Calculated properties

Crystal	Case	Functional	Remark	²³Na nuclear quadrupole coupling constant [MHz]	Site spin magnetisation (Voronoi-cell integration) [electrons]
α-quartz SiO$_2$	B replacing Si complexed with Na at an interstitial site, charge -1, spin 1/2, about C1 symmetry, nucleus: Na with 6 O at 2.14 to 2.49 Å, part of the defect, 3.02 Å from the atom with the most spin	DD-PBE0 on HSE06 geometries	this charge is never the stable one	-5.43	0.003